First-principles data

rev-vdW-DF2 gives the band of the Hf-Cl stretch of Cl bonded to Hf (one mode per cell) at the reacting site after the step HfCl4 → HfCl3* + Cl* on bare α-quartz SiO2(0001), closed by siloxane bridges (slab model with a cell area of 1.4 nm²) (remark: the product may have lower forms) an average length of the stretching bonds of 2.311 Å.

DFT-PBEsol gives the band of the Hf-N stretch of N bonded to two C and Hf (mixed with the rock of CH3 bonded to C; skeletal bend at N bonded to two C and Hf; 2 modes per cell) at the reacting site after the step Si-H* + Hf(NEtMe)4 → Si-Hf(NEtMe)3* + HNEtMe on (111) face of silicon with one hydrogen atom chemisorbed on each outermost atom (slab model with a cell area of 1.2 nm²) (remark: the product may have lower forms) an average length of the stretching bonds of 2.007 Å.